First-principles data

PET-MAD, by classical dynamics at 300 K predicts that Zr15O2 (space group No. 147) (temperature: 1200) has an αL(300 K) from MD with a universal MLIP of 7.0 ppm/°C. PET-MAD, by classical dynamics at 300 K gives CaTiN2 (space group No. 13) (temperature: 800) an αL(300 K) from MD with a universal MLIP of 11.6 ppm/°C.